r2SCAN+SOC gives the (110) surface of BeGeN2 (I-42d) (5.9 Å film) (remark: doubtful: it includes the strain energy of another functional's geometry) an E_surf of 2.28 J m-2.

r²SCAN gives BaIrO3 (C2/c) a ΔHf of -1.78 eV per atom.

GGA-PBEsol predicts that Zr6Sn2O (P4/mnc) has an electronic DOS in a window of about ±0.4 eV centered on the Fermi energy of 0.701 states/eV per atom.

HSE predicts that In2GaAlNP3 (Cm) has a calculated bandgap energy of 0.18 eV.

r2SCAN+D3(BJ) gives the (10-10) face of MgPtSn (P-62m) (thickness t = 17.2 Å) an E_surf of 1.46 J m-2.

GGA-PBEsol gives the (10-10) face of TiPdIn (P63/mmc) (thickness t = 8.0 Å) an E_surf of 1.82 J m-2.

HSE gives Hf2Zr3Ti5Zn10 (I4mm) (remark: doubtful: it includes the strain energy of another functional's geometry) a ΔHf of -0.20 eV per atom.

optPBE-vdW predicts that the Cd_Al× defect in CuCdAlS3 (Cm) (36-atom supercell, elemental reference states) (remark: doubtful: it includes the strain energy of another functional's geometry) has a ΔEf of 2.20 eV.

r2SCAN+SOC predicts that the Ga_Al defect (next to 6 Al, 2 Co, 2 Ir and 4 Ni) in IrCoNi4Al6 (Fmm2) (1 out of 12) has an electronic DOS in a window of about ±0.4 eV centered on the Fermi energy of 0.473 states/eV per atom.

MACE-MPA-0 (machine-learned potential) predicts that the C_N defect in Zr4PN2 (Cmcm) (1 out of 8) has an energy of substitution of 1.56 eV.

HISS gives the (100) face of CaRhSi (P4/nmm) (thickness t = 8.2 Å) (remark: doubtful) an electron work function of 3.51 eV.

HSE gives a (0001)-oriented film of Pt2AuSn4 (thickness ≈ 9 Å, indices referred to the ordered cell, Si substituted for the outermost Sn) an electron work function of 4.81 eV.

GGA-PBEsol predicts that a 2D slab of InSbS (Cm) (number of layers: 1) has an electron effective mass of 0.71 m0.

GGA-PBEsol gives beta-MoGe2 (I4/mmm) an electronic DOS in a window of about ±0.4 eV centered on the Fermi energy of 0.258 states/eV per atom.

GGA-PBEsol gives a neutral Rb-on-Na antisite in RbNaCuP (P21/m) (32-atom cell, from the pure elements) a ΔEf of 0.29 eV.

r²SCAN predicts that Cu2HgSiSe2Te2 (Fmm2) (remark: doubtful: the gap is so narrow that the bands may be crossed or inverted) has a calculated bandgap energy of 0.13 eV.